Calculated properties

Task: estimate the r2SCAN result for TaRhAu2 [Pmma, No. 51].
Answer: color coordinate L* 77, a* value 0.00, CIELAB yellow-blue coordinate b* -2 and metric chroma C*_ab 2

Q: What does r2SCAN give for HfZr2Pd2Cu2As4 [Pm]?
A: The avg. Bader vol. (Hf) is 14.1 Å^3, the avg. Bader vol. (Zr) is 14.3 Å^3, the avg. Bader vol. (Pd) is 18.6 Å^3, the avg. Bader vol. (Cu) is 13.3 Å^3 and the avg. Bader vol. (As) is 21.9 Å^3.

Q: What does r2SCAN+rVV10 shifted to the HSE06 gap give for CsLuMnSe3 [Cmcm, No. 63]?
A: The refractive index n along [100] at λ = 589 nm is 2.47, the b-axis refractive index at 589 nm is 2.27 and the refractive index along the c axis at 589 nm is 2.51.

Task: estimate the r2SCAN result for Hf5Ti [P-62m] (remark: metallic, and in good metals electrons carry most of the heat).
Answer: B/G ratio 1.90, longitudinal speed of sound 3.94 km/s, v_t 2.19 km/s, Debye velocity 2.44 km/s, θ_D 261 K and theoretical minimum κ_L 0.60 W/m-K

Task: estimate the r2SCAN shifted to the HSE06 gap result for LaCuO3 [Pnma, No. 62].
Answer: refractive index n along [100] at λ = 589 nm 5.01, b-axis refractive index at 589 nm 4.72 and refractive index along the c axis at 589 nm 5.11

Task: estimate the r2SCAN result for SrIrPdGaSn [P4/nmm, No. 129].
Answer: shear modulus 36.5 GPa, Young's modulus of elasticity 97.1 GPa, Poisson's ratio σ 0.33, mass per unit volume 9.11 g cm⁻³, incompressibility K 95.5 GPa and universal anisotropy index A^U 0.20

Task: estimate the r2SCAN result for TiPd3Pt4 [I4/mmm, No. 139].
Answer: σ_abs/V for a small spherical nanoparticle in water at λ = 400–700 nm 11 μm²/μm³ and σ_abs/V for a small spherical nanoparticle in water at λ = 700–1350 nm 2.4 μm²/μm³

Q: What does r2SCAN give for Mg4Ir2InSn [P-6m2, No. 187]?
A: The Ir 5d projected DOS at the Fermi level (states/eV per Ir atom) is 0.68, the In 5s projected DOS at the Fermi level (states/eV per In atom) is 0.071, the In 5p projected DOS at the Fermi level (states/eV per In atom) is 0.85, the Sn 5s projected DOS at the Fermi level (states/eV per Sn atom) is 0.052 and the Sn 5p projected DOS at the Fermi level (states/eV per Sn atom) is 0.77.

Task: estimate the r2SCAN result for La4Mg3Al [R-3m, No. 166].
Answer: La 5d projected DOS at the Fermi level (states/eV per La atom) 1.51, La 4f projected DOS at the Fermi level (states/eV per La atom) 0.14 and Al 3p projected DOS at the Fermi level (states/eV per Al atom) 0.68

Q: What does r2SCAN+rVV10 give for BaAlSbSe4 [P21/m, No. 11]?
A: The splitting of the top two valence bands is 0.10 eV.

Q: What does HSE06 give for Ba6N3Br2Cl [C2/m, No. 12]?
A: The calculated min. direct gap is 1.90 eV and the calculated E_g^SOC is 1.89 eV.

Task: estimate the r2SCAN result for Ti3CrC2As2 [P3m1, No. 156].
Answer: cell volume per atom 12.9 Å³ per atom

Task: estimate the r2SCAN result for Mg6RhIr2 [P-3m1, No. 164].
Answer: Bader partial charge averaged over Mg sites 1.53 e, Bader partial charge averaged over Rh sites -1.79 e and Bader partial charge averaged over Ir sites -3.70 e

Q: What does r2SCAN+U shifted to the HSE06 gap give for PaTaVO6 [P-31c]?
A: The real part of the refractive index at 589 nm with the electric field perpendicular to c is 2.42 and the refractive index along the c axis at 589 nm is 2.19.

Task: estimate the r2SCAN+rVV10 result for Sn3TeSe6 [P21/m].
Answer: Sn 5s projected DOS at the Fermi level (states/eV per Sn atom) 0.007, Sn 5p projected DOS at the Fermi level (states/eV per Sn atom) 0.002, Te 5s projected DOS at the Fermi level (states/eV per Te atom) 0.001, Te 5p projected DOS at the Fermi level (states/eV per Te atom) 0.005 and Se 4p projected DOS at the Fermi level (states/eV per Se atom) 0.009

Task: estimate the r2SCAN result for Gd2AlGe6 [C2/m, No. 12].
Answer: magnetic moment 0.00 μB per atom

Q: What does r2SCAN give for Y2PdCu4Ga3 [P-4m2]?
A: The cell volume per atom is 16.9 Å³ per atom.

Q: What does r2SCAN + spin-orbit coupling give for Li3AlF6 [C2/c, No. 15]?
A: The valence-band spin splitting is 0.00 meV, the valence-band spin-splitting coefficient α is 0.00 eV Å, the CB spin splitting is 0.00 meV and the conduction-band spin-splitting constant α is 0.00 eV Å.

Task: estimate the r2SCAN+rVV10 result for TmScIn2Te4 [P2/m, No. 10].
Answer: threshold photon energy ħω_ib for interband absorption 1.26 eV, total solar absorptance of an opaque surface 62 %, fraction of daylight transmitted by a 10-nm-thick film 33 %, bandwidth of hyperbolic dispersion 0.00 eV and average imaginary part of the interband relative permittivity (800–2500 nm) 0.83

Task: estimate the r2SCAN+rVV10 result for BaGd2S4 [Pnma, No. 62].
Answer: calculated band gap E_g 2.07 eV

Task: estimate the r2SCAN result for Zr3TcHg2 [P4/mmm, No. 123].
Answer: magnetic moment 0.00 μB per atom

Q: What does r2SCAN+rVV10 give for Ba7PS5 [Cmcm, No. 63]?
A: The number of interstitial electrons per formula unit is 0.11.

Q: What does r2SCAN give for NaLi2InCl6 [R3]?
A: The m_e* (DOS) is 0.90 m_0, the N_C (300 K) is 2.1e+19 cm⁻³, the E_CB2 − E_CB1 is 3.15 eV, the effective mass of holes is 7.3 m_0, the hole density-of-states effective mass is 15 m_0 and the valence band effective density of states N_v at 300 K is 1.5e+21 cm⁻³.

Q: What does r2SCAN give for ScZrPdIn [P4mm, No. 99]?
A: The ρλ figure of merit along the worst transport axis is 13.8 ×10⁻¹⁶ Ω m².

Q: What does r2SCAN give for UIn3 [Pm-3m]?
A: The U spin moment magnitude (with SOC) is 2.42 Bohr magnetons.

Task: estimate the r2SCAN result for Sr4LaO(BO3)3 [Cm, No. 8].
Answer: shortest B–O bond length 1.38 angstrom, shortest La–O bond length 2.34 angstrom and shortest Sr–O bond length 2.47 angstrom

Q: What does r2SCAN give for Sr2Cu3Al6 [P-62m, No. 189]?
A: The formation energy from the elements is -0.24 eV atom⁻¹.

Q: What does r2SCAN give for bcc Cu?
A: The interband part of Im ε(ω) at a photon energy of 0.5 eV is 0.00, the interband part of Im ε(ω) at a photon energy of 0.75 eV is 0.00, the interband part of Im ε(ω) at a photon energy of 1 eV is 0.00, the interband part of Im ε(ω) at a photon energy of 1.25 eV is 0.04, the interband part of Im ε(ω) at a photon energy of 1.5 eV is 1.5 and the interband part of Im ε(ω) at a photon energy of 2 eV is 7.0.

Task: estimate the r2SCAN result for Ti4NbNi5Sn5 [R3m, No. 160].
Answer: formation energy from the elements -0.51 eV atom⁻¹

Q: What does r2SCAN+rVV10 shifted to the HSE06 gap give for Ba4BiAsO [Cmcm, No. 63]?
A: The refractive index n along [100] at λ = 589 nm is 3.42, the b-axis refractive index at 589 nm is 3.75 and the refractive index along the c axis at 589 nm is 3.37.

Task: estimate the r2SCAN result for WNiPt6 [I4/mmm, No. 139].
Answer: n(W 5d) per atom summed over filled states 4.7, occupied W 5d band center relative to the Fermi level -4.32 eV, n(Ni 3d) per atom summed over filled states 8.8, occupied Ni 3d band center relative to the Fermi level -2.01 eV, n(Pt 5d) per atom summed over filled states 8.9 and occupied Pt 5d band center relative to the Fermi level -3.73 eV

Q: What does r2SCAN give for GeO2 [P6322, No. 182]?
A: The conduction-band effective mass parallel to the ab plane is 0.49 m_0 and the m_e*[001] is 0.42 m_0.